Computed values

formula & symmetry & system & expt. & theory & result \\
\hline
Al$_2$CaO$_4$ & No. 227 & - & Al2CaO4 (P21/c): density 2.98 g/cm³ & r²SCANh & calculated smallest valence-to-conduction band separation at the same k-point 6.21 eV; volumetric mass density 3.51 g/cm^3; decomposition energy ΔE$_d$ (compound minus competing phases) 153 meV/atom \\
TaAgO$_3$ & No. 62 & - & TaAgO3 (perovskite type): density 9.244 g/cm³ (X-ray cell volume) & HSE & calculated smallest valence-to-conduction band separation at the same k-point 3.43 eV; volumetric mass density 9.20 g/cm^3; decomposition energy ΔE$_d$ (compound minus competing phases) 9 meV/atom \\
Fe$_6$Na$_3$O$_{10}$ & No. 1 & - & - & r²SCAN+U & calculated smallest valence-to-conduction band separation at the same k-point 2.12 eV \\
Li$_4$H$_7$N$_3$ & No. 1 & - & - & HSE & calculated smallest valence-to-conduction band separation at the same k-point 5.48 eV; volumetric mass density 1.08 g/cm^3; decomposition energy ΔE$_d$ (compound minus competing phases) 16 meV/atom \\
RuNiCl$_6$ & No. 148 & - & - & r²SCAN+U & calculated smallest valence-to-conduction band separation at the same k-point 0.37 eV \\
NaTlCl2 & Cmcm & - & - & HSE & calculated smallest valence-to-conduction band separation at the same k-point 4.23 eV \\
Be$_2$CaAs$_2$ & No. 164 & - & - & r²SCAN & calculated smallest valence-to-conduction band separation at the same k-point 1.74 eV \\
SrLa$_2$O$_5$ & No. 194 & - & - & HSE & calculated smallest valence-to-conduction band separation at the same k-point 5.06 eV \\
Cu$_2$CsI$_3$ & No. 63 & - & - & HSE & calculated smallest valence-to-conduction band separation at the same k-point 3.60 eV \\
Na$_2$PdSe$_2$O$_8$ & No. 2 & - & - & HSE & calculated smallest valence-to-conduction band separation at the same k-point 3.78 eV \\
thenardite-type Cd$_2$SiO$_4$ & - & - & - & r²SCAN & calculated smallest valence-to-conduction band separation at the same k-point 2.29 eV \\
VCu$_2$KO$_4$ & No. 121 & NSP calculation & - & r²SCAN & calculated smallest valence-to-conduction band separation at the same k-point 0.65 eV \\